In the lab, Al2O3 (sapphire, R-3c) shows a thermal conductivity of 35 W/(m K) (single crystal, along c, 311 K, high vacuum apparatus). With r2SCAN, we obtain for kappa-alumina (temperature: 300, grain: 20) a lattice thermal conductivity along [001] at 300 K obtained by solving the BTE with r2SCAN force constants of 6.56 W/mK.

Experiment gives MgSiN2 (Pna21) a thermal conductivity of 23 W/(m K) (ceramic, 300 K). Calculations on orthorhombic magnesium silicon nitride (space group Pna2_1) (temperature: 300) with r2SCAN yield a lattice thermal conductivity along [001] at 300 K obtained by solving the BTE with r2SCAN force constants of 58.70 W/mK.

Calculations on GaBe2CuTe4 (space group I-4) (temperature: 300) with r²SCAN+rVV10 yield a lattice thermal conductivity along [001] at 300 K obtained by solving the BTE with r2SCAN force constants of 17.86 W/mK.

With r²SCAN+rVV10, we obtain for Cd4Se3S (space group I-42m) (temperature: 300) a lattice thermal conductivity along [001] at 300 K obtained by solving the BTE with r2SCAN force constants of 5.66 W/mK.